## monoclinic VSn3S8 in P2/m, -0.8% uniaxial strain parallel to [010]
PBE+D3(BJ) results
longest distance from S to its first shell of neighbours: 2.601 Å
mean transverse strain: 0.251 %